At the HISS level, a neutral nickel-on-magnesium antisite (site 2 of 3) in tetragonal Mg₆CrNiO₈ (No. 123) (32-atom cell) shows a net spin moment of the cell of 13.75 μB and a largest spin moment on one atom of 3.314 μB. At the DFT (PBEsol) level, N substituting for O (site 1 of 2) in AcCd2BiO6 (R3) (1 in 18) shows a net spin moment of the cell of 1 μB and a largest spin moment on one atom of 0.613 μB. At the mBEEF level, a rubidium-for-barium substitution in monoclinic Ba₂ZnSi₂O₇ (No. 15) (12.5% Rb) shows a net spin moment of the cell of 0.999 μB and a largest spin moment on one atom of 0.113 μB. At the DSH level, Ni substituting for Au in Rb3AuSn4 (Pmmn) (1 in 4) shows a net spin moment of the cell of 1 μB and a largest spin moment on one atom of 1.000 μB. At the DFT (r2SCAN) level, a cadmium-for-scandium substitution in monoclinic ScInGaN₃ (No. 9) (1 in 6) shows a net spin moment of the cell of 1 μB and a largest spin moment on one atom of 0.222 μB. According to DFT (r2SCAN), Fe substituting for In (site 3 of 6) in In3PAs2 (Pm) (8.33% Fe) has a net spin moment of the cell of 5 μB and a largest spin moment on one atom of 3.633 μB. At the DFT (r2SCAN) level, a ruthenium-for-cobalt substitution in cubic Mn₂CoAl (No. 216) (1 in 8) shows a net spin moment of the cell of 63 μB and a largest spin moment on one atom of 3.681 μB. At the r2SCAN+D3(BJ) level, Hg substituting for Tl in SrTl2O2 (R-3m) (1 in 14) shows a net spin moment of the cell of 1 μB and a largest spin moment on one atom of 0.186 μB. At the AM05 level, a neutral iron vacancy defect in tetragonal FeGe₂ (No. 136) (24-atom cell) (remark: doubtful: the moment doesn't fit the electron count, so bands are partly filled on this k-mesh) shows a net spin moment of the cell of 0.538 μB and a largest spin moment on one atom of 0.132 μB. According to DFT (r2SCAN), a neutral Sc vacancy (10-fold site) in Sc7NiI12 (R-3) (40-atom cell) has a net spin moment of the cell of 1 μB and a largest spin moment on one atom of 0.514 μB. At the WC level, Sn substituting for Fe in epsilon-FeSi (P213) (12.5% Sn) shows a net spin moment of the cell of 1.911 μB and a largest spin moment on one atom of 0.427 μB. According to HISS, a neutral lead vacancy defect in orthorhombic Pb₂FeNbO₆ (No. 38) (30-atom cell) (remark: not the ground state) has a net spin moment of the cell of 13 μB and a largest spin moment on one atom of 3.937 μB. At the DFT-LDA level, a neutral nitrogen vacancy defect (next to 3 In, 2 Sc and 1 Y) in monoclinic YScIn₂N₄ (No. 10) (32-atom cell) (remark: doubtful) shows a net spin moment of the cell of 0.304 μB and a largest spin moment on one atom of 0.040 μB. At the hybrid DFT (HSE06) level, a platinum-for-iridium substitution in tetragonal IrNi₂ (No. 139) (20% Pt) (remark: doubtful) shows a net spin moment of the cell of 14.49 μB and a largest spin moment on one atom of 1.117 μB. According to MVS, a zinc-for-copper substitution in orthorhombic K₂CuNbS₄ (No. 70) (1 in 4) has a net spin moment of the cell of 1.001 μB and a largest spin moment on one atom of 0.297 μB. According to DFT (r2SCAN), a barium-for-yttrium substitution in orthorhombic YScO₃ (No. 74) (1 in 6) has a net spin moment of the cell of 1 μB and a largest spin moment on one atom of 0.640 μB. At the r2SCAN+rVV10 level, P substituting for As in BaNi2As2O8 (R-3) (1 in 8) shows a net spin moment of the cell of 16 μB and a largest spin moment on one atom of 1.695 μB. At the hybrid DFT (HSE06) level, a neutral boron vacancy defect in rhombohedral Ga₄BP₅ (No. 160) (40-atom cell) (remark: doubtful) shows a net spin moment of the cell of 1 μB. At the r2SCAN+D3(BJ) level, a lithium-for-silicon substitution in orthorhombic SiSe₂ (1 in 12) shows a net spin moment of the cell of 3 μB and a largest spin moment on one atom of 0.311 μB. At the DD-r2SCANH level, a mercury-for-antimony substitution in α-Cs₃Sb₂Cl₉ (No. 164) (1 in 4) (remark: doubtful: the k-mesh, or the interpolation on it, may be too coarse) shows a net spin moment of the cell of 1 μB and a largest spin moment on one atom of 0.181 μB. At the DFT (r2SCAN) level, a nitrogen-for-oxygen substitution (site 5 of 7) in rhombohedral Mg₄Zn₃O₇ (No. 160) (4.76% N) shows a net spin moment of the cell of 1 μB and a largest spin moment on one atom of 0.442 μB. At the AM05 level, a bismuth-for-selenium substitution in stannite Ag₂CdSnSe₄ (1 in 20) (remark: doubtful: the moment doesn't fit the electron count, so bands are partly filled on this k-mesh) shows a net spin moment of the cell of 0.749 μB and a largest spin moment on one atom of 0.193 μB. According to GAM, a neutral zinc vacancy defect in monoclinic Rb₂Zn₂OS₂ (No. 12) (28-atom cell) (remark: doubtful: the moment doesn't fit the electron count, so bands are partly filled on this k-mesh) has a net spin moment of the cell of 1.838 μB and a largest spin moment on one atom of 0.581 μB. According to DFT (r2SCAN), an iron-for-titanium substitution in baddeleyite TiO₂ (1 in 16) has a net spin moment of the cell of 4 μB and a largest spin moment on one atom of 3.234 μB. At the DFT (PBEsol) level, a neutral aluminum vacancy defect in trigonal Al₂WO₆ (No. 162) (27-atom cell) shows a net spin moment of the cell of 2.969 μB and a largest spin moment on one atom of 0.179 μB. At the DFT (PBEsol) level, a neutral Rb vacancy (next to 6 K, 2 Rb and 6 Sb) in Rb3K2AgSb2 (R-3m) (32-atom cell) shows a net spin moment of the cell of 0.996 μB and a largest spin moment on one atom of 0.039 μB. At the AM05 level, an oxygen-for-fluorine substitution (site 1 of 2) in rhombohedral Li₅HF₄ (No. 166) (1 in 16) shows a net spin moment of the cell of 1 μB and a largest spin moment on one atom of 0.338 μB. According to PBEsol+SOC, V substituting for Ti in Gd2Ti2O7 (Fd-3m) (1 in 8) (remark: doubtful) has a net spin moment of the cell of 56.63 μB, a largest spin moment on one atom of 6.733 μB and a largest orbital moment on one atom, in size of 0.078 μB. At the DFT (r2SCAN) level, a lead-for-bismuth substitution in trirutile-type MgBi₂O₆ (6.25% Pb) (remark: doubtful: the moment doesn't fit the electron count, so bands are partly filled on this k-mesh) shows a net spin moment of the cell of 0.740 μB and a largest spin moment on one atom of 0.076 μB. At the DFT (r2SCAN) level, a carbon-for-nitrogen substitution (4-fold site) in orthorhombic Ca₂VN₃ (No. 36) (1 in 18) shows a net spin moment of the cell of 1 μB and a largest spin moment on one atom of 0.381 μB. At the DFT (r2SCAN) level, a cadmium-for-aluminum substitution (site 2 of 4) in kyanite (Al₂SiO₅) (1 in 8) shows a net spin moment of the cell of 1 μB and a largest spin moment on one atom of 0.377 μB. According to DFT (PBEsol), a mercury-for-indium substitution in 3R-AgInO₂ (1 in 7) (remark: doubtful) has a net spin moment of the cell of 0.964 μB.